## Ga3B2P5 [R3m], neutral Ga vacancy (site 1 of 3), 30-atom cell, from the pure elements
GGA-PBEsol results
energy of formation: 2.43 eV

## GaRuSc [P-62m], neutral Sc-on-Ru antisite defect (ScRu), relative to the pure elements, supercell of 27 atoms
r2SCAN+SOC results
remark: doubtful: it includes the strain energy of another functional's geometry
energy of formation: 0.90 eV

## Cd7ZnS8 [Imm2], neutral S vacancy (next to 5 Cd and 1 Zn), 32-atom cell, from the pure elements
GGA-PBEsol results
energy of formation: 1.86 eV

## RhTi3Hf2 [R-3m], neutral Ti monovacancy (VTi), relative to the pure elements, supercell of 24 atoms
PET-OMAD-S (machine-learned potential) results
energy of formation: 1.69 eV

## ZnCd2Mg3Te6 [P-4m2], neutral Cd monovacancy (VCd), relative to the pure elements, supercell of 48 atoms
r2SCAN+rVV10 results
remark: doubtful
energy of formation: 3.09 eV

## SnPd4Ba2Sb3 [P-4m2], neutral Sb monovacancy (VSb) (5-fold site), relative to the pure elements, supercell of 30 atoms
GGA-PBEsol results
energy of formation: 2.53 eV

## TaNb4VC3 [P1], neutral C vacancy (next to 4 Nb and 2 Ta), 36-atom cell, from the pure elements
r²SCAN results
energy of formation: 3.08 eV

## HfZrPtTe6 [P3m1], neutral Te vacancy (site 3 of 6), 36-atom cell, from the pure elements
PET-OMat-S (machine-learned potential) results
remark: doubtful: it includes the strain energy of another functional's geometry
energy of formation: 2.82 eV

## Ga2Cu2SeTe3 [C2], neutral Se monovacancy (VSe), relative to the pure elements, supercell of 32 atoms
r²SCAN results
energy of formation: 2.86 eV

## Cu2PtC6N8H6 [P-3m1], neutral Cu vacancy, 69-atom cell, from the pure elements
rVV10 results
remark: doubtful: the cell isn't fully relaxed
energy of formation: 2.16 eV

## Zn3Ni2Y [P6/mmm], neutral Y-on-Ni antisite defect (YNi), relative to the pure elements, supercell of 36 atoms
MACE-MPA-0 (machine-learned potential) results
energy of formation: 1.68 eV

## Y8Ge5S [I-4], neutral Y monovacancy (VY) (3-fold site), relative to the pure elements, supercell of 28 atoms
LDA results
remark: doubtful: it includes the strain energy of another functional's geometry
energy of formation: 2.41 eV